Computed values

We ran rev-vdW-DF2//r2SCAN+rVV10 on the reaction Ge-H* + SiH3Cl → Ge-Cl* + SiH4 on Si₀.₅Ge₀.₅(100)-(2×1):H (1 H per dimer atom) (slab cell with a surface area of 1.22 nm²) (remark: not checked against measurements; one random arrangement of the alloy) and found that its reaction energy (from the separated reactants to the adsorbed products) is -0.14 eV, its reaction energy (from the separated reactants to the separated products) is 0.02 eV and its desorption energy of the gaseous product is 0.16 eV.
When the reaction Ru(tmm)(CO)3 → Ru(tmm)(CO)2* + CO* (Ru(tmm)(CO)3 = tricarbonyl(trimethylenemethane)ruthenium) at a full inhibitor layer of (3-aminopropyl)triethoxysilane (bound by APTES → SiC9H22NO3* + ½ H2; 1.3 per nm²), less one molecule per cell, on clean Ru(0001) surface (slab cell with a surface area of 1.57 nm²) is calculated with optB88-vdW//r2SCAN+rVV10 (remark: not checked against measurements), the reaction energy (from the separated reactants to the adsorbed products) is -3.43 eV.
We ran ωB97M-V//r2SCAN+rVV10 on the reaction O-H* + Hf(NMe2)4 → O-Hf(NMe2)3* + HNMe2 (Hf(NMe2)4 = tetrakis(dimethylamido)hafnium) at a full inhibitor layer of CF3C2H4SH (bound by CF3C2H4SH + OH* → C3H4SF3* + H2O; 3.3 per nm²) on OH-terminated amorphous HfO₂ (6.7 OH nm⁻²) (slab cell with a surface area of 1.19 nm²) (remark: not checked against measurements; one patch of a glass that a learned potential made) and found that its reaction energy (from the separated reactants to the adsorbed products) is -0.80 eV.
We ran optB88-vdW//r2SCAN+rVV10 on the reaction Ru(dmpd)2 → C14H21Ru* + H* (by C-H scission; Ru(dmpd)2 = bis(2,4-dimethylpentadienyl)ruthenium) on clean Cu(111) surface (slab cell with a surface area of 1.48 nm²) (remark: not checked against measurements) and found that its reaction energy (from the separated reactants to the adsorbed products) is -0.17 eV.
We ran HSE06-D3(BJ)//r2SCAN+rVV10 on the reaction [C10H22Si]H* + RuO4 → [C10H22Si]ORuO2(OH)* at a full inhibitor layer of (dimethylamino)dimethyl(octyl)silane (bound by SiMe2(nOct)(NMe2) + H* → SiC10H23* + C2H7N; 2.8 per nm²), less one molecule per cell, on OH-terminated amorphous SiO₂ (4.1 OH nm⁻²) (slab cell with a surface area of 1.45 nm²) (remark: not checked against measurements; one patch of a glass that a learned potential made; the reference layer relaxed to a lower form; the slab has a lower form) and found that its reaction energy (from the separated reactants to the adsorbed products) is -1.92 eV.
When the reaction Ge-H* + Ru(EtCp)2 → Ge-Ru(EtCp)* + EtCpH (Ru(EtCp)2 = bis(ethylcyclopentadienyl)ruthenium) on Ge(100)-(2×1), with one H on each dimer atom (1.28 nm² cell) is calculated with r2SCAN+rVV10 (remark: not checked against measurements), the reaction energy (from the separated reactants to the adsorbed products) is 0.64 eV, the reaction energy (from the separated reactants to the separated products) is 1.89 eV and the desorption energy of the gaseous product is 1.25 eV.
We ran ωB97M-V//r2SCAN+rVV10 on the reaction N-H* + Ru(EtCp)2 → N-Ru(EtCp)* + EtCpH (Ru(EtCp)2 = bis(ethylcyclopentadienyl)ruthenium) on β-Si₃N₄(0001) with 6.0 Si-H/nm² and 6.0 NH/nm² (slab cell with a surface area of 1.50 nm²) (remark: not checked against measurements; other bonds change too) and found that its reaction energy (from the separated reactants to the separated products) is 1.73 eV.
When the reaction Si2Cl6 → Si(SiCl3)Cl2* + Cl* at a full inhibitor layer of butanethiol (bound by BuSH → C4H9S* + ½ H2; 6.1 per nm²), less one molecule per cell, on bare W(110) (1.48 nm² cell) is calculated with rev-vdW-DF2//r2SCAN+rVV10 (remark: not checked against measurements; other bonds change too; the reference layer relaxed to a lower form), the reaction energy (from the separated reactants to the adsorbed products) is -0.26 eV.
When the reaction Hf(NMe2)4 → C8H23HfN4* + H* (by C-H scission; Hf(NMe2)4 = tetrakis(dimethylamido)hafnium) at a full inhibitor layer of butanethiol (bound by BuSH → C4H9S* + H*; 3.6 per nm²) on bare CoSi₂(111) slab with a Si-Co-Si top trilayer (slab cell with a surface area of 1.10 nm²) is calculated with r2SCAN+rVV10 (remark: not checked against measurements; a product has no bond to the surface, and might desorb), the reaction energy (from the separated reactants to the adsorbed products) is 0.70 eV.
When the reaction N-H* + Hf(NMe2)4 → N-Hf(NMe2)3* + HNMe2 (Hf(NMe2)4 = tetrakis(dimethylamido)hafnium) on θ-TaN(0001) with a complete NH layer occupying the sites of the next N layer (slab cell with a surface area of 0.89 nm²) is calculated with optB88-vdW//r2SCAN+rVV10 (remark: not checked against measurements; a structure isn't fully relaxed; its electronic state is in doubt; the gaseous product is hardly bound there), the reaction energy (from the separated reactants to the adsorbed products) is -0.91 eV.
When the reaction [C3H4F3S]* + MoCl5 → Cl* + [C3H4F3S]MoCl4 at a full inhibitor layer of CF3C2H4SH (bound by CF3C2H4SH → C3H4SF3* + ½ H2; 5.6 per nm²), less one molecule per cell, on pristine (100) surface of TiN (slab cell with a surface area of 1.78 nm²) is calculated with rev-vdW-DF2//r2SCAN+rVV10 (remark: not checked against measurements; in the adsorbed product the ligand only bridges to the surface; other bonds change too), the reaction energy (from the separated reactants to the adsorbed products) is -0.97 eV.
When the reaction O-H* + HfCp2Me2 → O-Hf(C5H5)2Me* + CH4 (HfCp2Me2 = bis(cyclopentadienyl)dimethylhafnium) on w-CoO(0001) with a bridging OH density of 5.7 × 10¹⁴ cm⁻² (Co native oxide model) (slab cell with a surface area of 1.40 nm²) is calculated with HSE06-D3(BJ)//r2SCAN+rVV10 (remark: not checked against measurements), the reaction energy (from the separated reactants to the adsorbed products) is -2.02 eV, the reaction energy (from the separated reactants to the separated products) is -1.62 eV, the reaction energy (from the separated reactants to the separated products, with the surface annealed) is -2.41 eV and the desorption energy of the gaseous product is 0.39 eV.
When the reaction Ru(EtCp)2 → C14H17Ru* + H* (by C-H scission, on the surface's metal atoms; Ru(EtCp)2 = bis(ethylcyclopentadienyl)ruthenium) at a full inhibitor layer of (dimethylamino)trimethylsilane (bound by SiMe3(NMe2) → SiC5H14N* + ½ H2; 2.0 per nm²) on bare tetragonal W₂N(001) (β-Mo₂N structure type) (slab cell with a surface area of 1.46 nm²) is calculated with r2SCAN+rVV10 (remark: not checked against measurements; its electronic state is in doubt; the slab has a lower form), the reaction energy (from the separated reactants to the adsorbed products) is -0.05 eV.
When the reaction O-H* + HfCl4 → O-HfCl3* + HCl at a full inhibitor layer of (dimethylamino)trimethylsilane (bound by SiMe3(NMe2) + H* → SiC3H9* + C2H7N; 3.4 per nm²), less one molecule per cell, on Si(100)-(2×1) surface with one OH and one H per dimer and all OH groups aligned on one side of the row (slab cell with a surface area of 1.18 nm²) is calculated with HSE06-D3(BJ)//r2SCAN+rVV10 (remark: not checked against measurements), the reaction energy (from the separated reactants to the separated products) is -0.64 eV.
We ran r2SCAN+rVV10 on the reaction O-H* + AlMe3 → O-AlMe2* + CH4 (AlMe3 = trimethylaluminium) on model Ru native oxide: disordered RuO₂ overlayer on Ru(0001), 3.8 OH per nm² (slab cell with a surface area of 1.57 nm²) (remark: not checked against measurements; one patch of a glass that a learned potential made; the reference surface relaxed to a lower form) and found that its reaction energy (from the separated reactants to the adsorbed products) is -2.30 eV, its reaction energy (from the separated reactants to the separated products) is -2.24 eV, its reaction energy (from the separated reactants to the separated products, with the surface annealed) is -2.35 eV and its desorption energy of the gaseous product is 0.06 eV.
When the reaction O-H* + Zr(NMe2)4 → O-Zr(NMe2)3* + HNMe2 (Zr(NMe2)4 = tetrakis(dimethylamido)zirconium) at a full inhibitor layer of butanethiol (bound by BuSH + OH* → C4H9S* + H2O; 3.0 per nm²) on hydroxylated m-ZrO₂(1̄11) slab carrying 4.5 bridging OH per nm² (slab cell with a surface area of 1.33 nm²) is calculated with r2SCAN+rVV10 (remark: not checked against measurements; other bonds change too), the reaction energy (from the separated reactants to the adsorbed products) is -1.11 eV and the reaction energy (from the separated reactants to the separated products) is -1.47 eV.
We ran optB88-vdW//r2SCAN+rVV10 on the reaction C6H6N* + H2 → aniline + H* at a full inhibitor layer of aniline (bound by aniline + OH* → C6H6N* + H2O; 2.7 per nm²) on amorphous MoO₃ with 4.1 OH/nm² (model of the native oxide on Mo) (slab cell with a surface area of 1.46 nm²) (remark: r2SCAN+rVV10 missed its lab check on layers' densities and losses; one patch of a glass that a learned potential made) and found that its reaction energy (from the separated reactants to the adsorbed products) is 0.45 eV.
We ran rev-vdW-DF2//r2SCAN+rVV10 on the reaction O-H* + Hf(OtBu)4 → O-Hf(OtBu)3* + tBuOH (Hf(OtBu)4 = tetrakis(tert-butoxo)hafnium) on 4H-SiC(0001), with one OH on each top Si atom (1.80 nm² cell) (remark: not checked against measurements; on the hexagonally stacked one of this polytype's two terraces; the gaseous product is hardly bound there) and found that its reaction energy (from the separated reactants to the adsorbed products) is -0.94 eV.
We ran r2SCAN+rVV10 on the reaction MoCl5 → MoCl4* + Cl* at a full inhibitor layer of aniline (bound by aniline + OH* → C6H6N* + H2O; 4.9 per nm²), less one molecule per cell, on hydroxylated wurtzite ZnO(0001) (5.6 bridging OH/nm²) (slab cell with a surface area of 1.44 nm²) (remark: not checked against measurements; in the adsorbed product the ligand only bridges to the surface; other bonds change too; the inhibitors move aside, over an unknown barrier; the polar slab has an unscreened field) and found that its reaction energy (from the separated reactants to the adsorbed products) is -1.41 eV.
We ran rev-vdW-DF2//r2SCAN+rVV10 on the reaction SiH3Cl → SiH3* + Cl* (with one of the surface's OH pulled off it and onto the Si in the product's settled form, so that the unit has no bond to the surface) on OH-terminated amorphous Al₂O₃ (7.2 OH nm⁻²) (slab cell with a surface area of 1.11 nm²) (remark: not checked against measurements; a product has no bond to the surface, and might desorb; one patch of a glass that a learned potential made; the slab has a lower form) and found that its reaction energy (from the separated reactants to the adsorbed products, with the surface annealed) is -0.94 eV.
When the reaction Hf(MeCp)2Me2 → Hf(MeCp)Me2* + MeCp* (Hf(MeCp)2Me2 = dimethylbis(methylcyclopentadienyl)hafnium) on clean Mo(110) surface (slab cell with a surface area of 1.12 nm²) is calculated with r2SCAN+rVV10 (remark: not checked against measurements), the reaction energy (from the separated reactants to the adsorbed products, with the surface annealed) is -3.28 eV.
When the reaction Ru(EtCp)* + H2 → RuH* + EtCpH on AlN(0001), with NH2 on three in four of the top Al atoms and NH3 on the rest, carrying the product of N-H* + Ru(EtCp)(NC4H4) → N-Ru(EtCp)* + pyrrole (slab cell with a surface area of 1.00 nm²) is calculated with HSE06-D3(BJ)//r2SCAN+rVV10 (remark: not checked against measurements; the polar slab has an unscreened field; the precursor's own reaction is doubtful), the reaction energy (from the separated reactants to the adsorbed products) is 1.03 eV, the reaction energy (from the separated reactants to the separated products) is 3.01 eV and the desorption energy of the gaseous product is 1.98 eV.